Calculated properties

According to MACE-MPA-0 (machine-learned potential), Ba3LaAg4 (space group P4/mmm) has a lowest optical phonon at the zone centre (negative if imaginary) of 25.04 cm⁻¹.
At the MACE-MPA-0 (machine-learned potential) level, ScZrSi (space group P4/nmm) shows a lowest optical phonon at the zone centre (negative if imaginary) of 110.9 cm⁻¹.
According to PBEsol, Ta5Mo (space group P4/mmm) has a lowest optical phonon at the zone centre (negative if imaginary) of 50.63 cm⁻¹.
According to PBEsol, LaRhPdIn2 (space group P4/nmm) has a lowest optical phonon at the zone centre (negative if imaginary) of 27.00 cm⁻¹.
At the SevenNet-0 (machine-learned potential) level, Sc2ZrCo3 (space group P4/mmm) shows a lowest optical phonon at the zone centre (negative if imaginary) of 77.45 cm⁻¹.
According to SevenNet-l3i5 (machine-learned potential), Ca4IrPt (space group C2/c) has a lowest optical phonon at the zone centre (negative if imaginary) of 45.90 cm⁻¹.
According to SevenNet-0 (machine-learned potential), Ca3Pt4Si2 (space group C2/m) has a lowest optical phonon at the zone centre (negative if imaginary) of 47.40 cm⁻¹.
According to MACE-MPA-0 (machine-learned potential), MnPdS2 (space group R-3m) has a lowest optical phonon at the zone centre (negative if imaginary) of 91.80 cm⁻¹.
At the PET-OMat-S (machine-learned potential) level, SrPtIn (space group P213) shows a lowest optical phonon at the zone centre (negative if imaginary) of 34.96 cm⁻¹.
According to PET-OMat-S (machine-learned potential), Ru3Pt5 (space group P4/mmm) has a lowest optical phonon at the zone centre (negative if imaginary) of 45.14 cm⁻¹.
At the PBEsol level, InPS2Se2 (space group C2) shows a lowest optical phonon at the zone centre (negative if imaginary) of 49.63 cm⁻¹.
At the r²SCAN level, AgPb2ClBr4 (space group C2/m) shows a lowest optical phonon at the zone centre (negative if imaginary) of 24.27 cm⁻¹.
At the PET-OMat-S (machine-learned potential) level, NiCu2Zn3 (space group P4/mmm) shows a lowest optical phonon at the zone centre (negative if imaginary) of 87.96 cm⁻¹.
According to PBEsol, Nb5Sn (space group Cmmm) has a lowest optical phonon at the zone centre (negative if imaginary) of 89.29 cm⁻¹.
According to MACE-MPA-0 (machine-learned potential), La3IrPt (space group C2/m) has a lowest optical phonon at the zone centre (negative if imaginary) of 35.60 cm⁻¹.
According to r²SCAN, Mn5Fe2Ni3 (space group P4/mmm) (remark: doubtful: it relaxed to a cell whose proportions differ from the given one's by over 8%) has a lowest optical phonon at the zone centre (negative if imaginary) of 78.69 cm⁻¹.